DFT results

## initially bare Si(100), with buckled dimers (p(2×2)), after adding 10.2 Cl per nm², one impact of a neutral 50 eV Ar atom, incident along the normal, aimed at a point 0.1 Å from the middle of the widest gap between the top atoms, on a line that passes 0.29 Å from Cl 1.1 Å below the top and 0.60 Å from Si 3.0 Å below the top, slab at 0 K
r2SCAN molecular dynamics results
remark: the slab is thin for this impact; one trajectory, not a mean
Ar projectile depth at deepest penetration (from the topmost host atom, positive downward): 0.48 Å